* NaBaMoF₆ (P312, no. 149): r2SCAN+U magnetization M 0.33 μB per atom
* Rb₂FeCl₂F₂ (C2/m, no. 12): r2SCAN+U magnetization M 0.57 μB per atom
* dichromium pentoxide (Pmmn, no. 59): r2SCAN+U+rVV10 magnetization M 0.00 μB per atom
* V2CoPt8 (C2/m): r2SCAN magnetization M 0.04 μB per atom
* RuZn₇ (Fm3̄m, no. 225): r2SCAN magnetization M 0.05 μB per atom
* AgMg3(CO3)4 (C2): r2SCAN magnetization M 0.00 μB per atom
* NbFeRhZn (F4̄3m, no. 216): r2SCAN magnetization M 0.00 μB per atom
* CuNb₂S₄ (P3m1, no. 156): r2SCAN+rVV10 magnetization M 0.02 μB per atom
* Ba₃ScPu₂O₉ (P3̄m1, no. 164): r2SCAN magnetization M 0.00 μB per atom
* Ba₇In₂P₂ (Cmmm, no. 65): r2SCAN magnetization M 0.25 μB per atom
* CaMnIn₂Cl₆ (R3̄, no. 148): r2SCAN+U+rVV10 magnetization M 0.00 μB per atom
* V₂OF₇ (Pc, no. 7): r2SCAN+U+rVV10 magnetization M 0.10 μB per atom
* Mg₃Fe₂Si₃O₁₂ (Ia3̄d, no. 230): r2SCAN+U magnetization M 0.00 μB per atom
* Hf3Co2Au (P4/mmm): r2SCAN magnetization M 0.00 μB per atom
* uranium monobismuthide (R3̄m, no. 166): r2SCAN+rVV10 magnetization M 1.47 μB per atom
* PaNbMoO₆ (P3̄1c, no. 163): r2SCAN+U magnetization M 0.00 μB per atom
* Pd4Zn (R-3m): r2SCAN magnetization M 0.00 μB per atom
* KReH2Cl8 (P-1): r2SCAN+rVV10 magnetization M 0.00 μB per atom
* CsNaMnCl₄ (P2₁/m, no. 11): r2SCAN+U+rVV10 magnetization M 0.00 μB per atom
* Rb₂Gd₄Ag₄S₉ (C2/m, no. 12): r2SCAN magnetization M 0.00 μB per atom
* La₄Pd₂N (C2/m, no. 12): r2SCAN magnetization M 0.00 μB per atom
* ScTiAu₆ (Pmm2, no. 25): r2SCAN magnetization M 0.07 μB per atom
* KCu₂H₃P₂O₈F₂ (C2/m, no. 12): r2SCAN+U magnetization M 0.00 μB per atom
* Ba₃SrFe₂O₉ (P3̄m1, no. 164): r2SCAN+U magnetization M 0.00 μB per atom